Calculated properties

amorphous WO3 with 4.1 OH per nm² (a model of tungsten's native oxide), reaction MoO2(acac)2 → MoO2(acac)* + acac* (MoO2(acac)2 = bis(acetylacetonato)dioxomolybdenum), 1.46 nm² cell, gas at 10 Pa by transition-state theory on rev-vdW-DF2//r²SCAN+rVV10 (remark: this method missed its lab check on sticking probabilities; a higher saddle may lie on the way; an approximate top, which may be no true saddle; one patch of a glass that a learned potential made; with estimated vibrations) => Arrhenius activation energy of the reaction from the adsorbed state (250 °C) 0.92 eV, log10 of the rate constant of the reaction from the adsorbed state in s⁻¹ (250 °C) 3.4, log10 of the reverse rate constant in s⁻¹ (250 °C) 1.5, log10 of the forward rate per site in s⁻¹, ignoring the reverse reaction (250 °C) -0.3
La2O3(0001) (hexagonal, hydroxylated, 10.0 OH/nm²), reaction MoO2Cl2 → MoO2Cl* + Cl* at a full inhibitor layer of butanethiol (bound by BuSH + OH* → C4H9S* + H2O; 5.8 per nm²), 10 Pa gas pressure, 1.20 nm² cell by transition-state theory on optB88-vdW//r²SCAN+rVV10 (remark: not checked against measurements; from a constrained structure, not a true saddle; includes a rearrangement of the surface; other bonds change too; the product can fall back, so it assumes a further step that takes 1 s; the slab has a lower form; the surface has many forms, and lower ones may exist; with estimated vibrations) => log10 of the net rate per site in s⁻¹, ignoring competing reactions (250 °C) -24.6, log10 of the net rate per site in s⁻¹, ignoring competing reactions (400 °C) -22.4, log10 of the net rate per site in s⁻¹, ignoring competing reactions (550 °C) -20.9
bare amorphous Al2O3, reaction [C6H5N]H* + Ru(EtCp)2 → [C6H5N]Ru(EtCp)* + EtCpH (Ru(EtCp)2 = bis(ethylcyclopentadienyl)ruthenium) at a full inhibitor layer of aniline (bound by aniline → C6H6N* + H*; 2.7 per nm²), 1.11 nm² cell by ωB97M-V//r²SCAN+rVV10 (remark: not checked against measurements; an unconfirmed saddle; one patch of a glass that a learned potential made) => transition-state energy (relative to the separated reactants) 2.73 eV, activation barrier (from the adsorbed state) 4.29 eV
α-cristobalite SiO2(101) with a surface OCH3 density of 4.9 nm⁻², Mo(CO)6 adsorbed, 1.63 nm² surface unit cell by r²SCAN+rVV10 (remark: a lower, reacted state exists) => shortest distance from the molecule's O to the surface's Si 3.26 Å, net Bader charge of the adsorbed molecule -0.02 e
clean Cu(111), reaction HfCl4 → HfCl3* + Cl* at a full inhibitor layer of butyltrihydroxysilane (bound by Si(nBu)(OH)3 → SiC4H11O3* + ½ H2; 5.4 per nm²), 1.48 nm² surface unit cell by optB88-vdW//r²SCAN+rVV10 (remark: not checked against measurements; from a constrained structure, not a true saddle; includes a rearrangement of the surface; the reference layer relaxed to a lower form; the top may be a constrained point on the way into the layer) => transition-state energy (relative to the separated reactants) 1.46 eV, shift of the transition-state energy by the inhibitor (inhibited less uninhibited surface, each at its best site) 2.17 eV
bare TiN(100), reaction [C3H5O]* + Ru(tmm)(CO)3 → [C3H5O]Ru(tmm)(CO)2* + CO (Ru(tmm)(CO)3 = tricarbonyl(trimethylenemethane)ruthenium) at a full inhibitor layer of acetone (bound by acetone → C3H5O* + ½ H2; 3.4 per nm²), 1.78 nm² cell by rev-vdW-DF2//r²SCAN+rVV10 (remark: not checked against measurements; a higher saddle may lie on the way; from a constrained structure, not a true saddle; the constraint may raise the top; the true top may be higher) => transition-state energy (relative to the separated reactants) 2.46 eV
OH-terminated a-MoO3 (4.1 OH/nm²) as a model for molybdenum native oxide, reaction MoCl5 → MoCl4* + Cl* at a full inhibitor layer of butylphosphonic acid (bound by BuPO3H2 + OH* → PC4H10O3* + H2O; 3.4 per nm²), 1.46 nm² surface unit cell by HSE06-D3(BJ)//r²SCAN+rVV10 (remark: not checked against measurements; a lower path may exist; a structure isn't fully relaxed; from a constrained structure, not a true saddle; its electronic state is in doubt; may be too low, as electrons probably enter the slab's coarsely sampled conduction band; one patch of a glass that a learned potential made) => transition-state energy (relative to the separated reactants) -0.51 eV, activation barrier (from the adsorbed state) 0.51 eV, shift of the transition-state energy by the inhibitor (inhibited less uninhibited surface, each at its best site) -0.08 eV
model Ru native oxide: disordered RuO2 overlayer on Ru(0001), 3.8 OH per nm², dimethylbis(methylcyclopentadienyl)hafnium adsorbed, 1.57 nm² surface unit cell by transition-state theory on rev-vdW-DF2//r²SCAN+rVV10 (remark: not checked against measurements; its electronic state is in doubt; one patch of a glass that a learned potential made) => Arrhenius activation energy of molecular desorption (250 °C) 0.95 eV, log10 of the rate constant of molecular desorption in s⁻¹ (150 °C) 8.2, log10 of the rate constant of molecular desorption in s⁻¹ (250 °C) 10.4, log10 of the rate constant of molecular desorption in s⁻¹ (350 °C) 11.9, log10 of the rate constant of molecular desorption in s⁻¹ (450 °C) 12.9